When monoclinic Sr₂TiO₄ in P2₁/c, #14 is calculated with r2SCAN, the highest lattice vibrational frequency is 859 cm^-1, the highest zone-center longitudinal optical phonon frequency is 859 cm^-1, the mean vibrational frequency is 312 cm^-1, the Debye characteristic temperature from the first moment of the phonon spectrum is 598 K, the widest phononic band gap is 249 cm^-1 and the E_ZPE is 58.0 meV atom⁻¹.

When orthorhombic LaAuOSe in Cmme, #67 is calculated with r2SCAN, the highest lattice vibrational frequency is 514 cm^-1, the highest zone-center longitudinal optical phonon frequency is 514 cm^-1, the mean vibrational frequency is 175 cm^-1, the Debye characteristic temperature from the first moment of the phonon spectrum is 335 K, the widest phononic band gap is 17 cm^-1 and the E_ZPE is 32.5 meV atom⁻¹.